| compound | case | functional | remark | result |
|---|---|---|---|---|
| amorphous SiO2 with 4.1 OH/nm² | reaction O-H* + Ru(PhEt)(Et-chd) → O-Ru(Et-chd)(PhEt·H)* (Ru(PhEt)(Et-chd) = (1-ethyl-1,4-cyclohexadiene)(ethylbenzene)ruthenium), surface cell area 1.45 nm² | r2SCAN+rVV10 | this method missed its lab check on barriers; a lower path may exist; an approximate top, which may be no true saddle; one patch of a glass that a learned potential made; the slab has a lower form | ETS − E(separated reactants) -0.02 eV |
| a-InGaZnO4 obtained at a quenching rate of 270 K ps⁻¹ | H atom (of a hydroxyl; nearest O at 0.977 and 1.98 Å; its O has Zn at 2.00 Å (which has 4 O), In at 2.16 Å (5 O), In at 2.60 Å (6 O)) at interstitial H (charge +1; as a hydroxyl; nearest metals Zn at 2.3 Å, In at 2.5 Å, Zn at 2.8 Å, In at 2.9 Å and Zn at 3.1 Å) | r2SCAN | such values missed their lab check, which had only other elements; a learned potential made the glass | quadrupolar coupling C_Q(²H) 0.262 MHz; η (EFG) 0.06 |